Task: estimate the HSE result for substitutional O at the C site near the interface between SiO2 and the polar faces of 4H-SiC (4.2 Å deep in 4H-SiC, interface 1, Si-face (0001) 4H-SiC/SiO2) (remark: one site in one model; shallow levels aren't counted).
Answer: stable charge with the Fermi level at the VBM of 4H-SiC 2 e and stable charge with the Fermi level at the CBM of 4H-SiC 0.00 e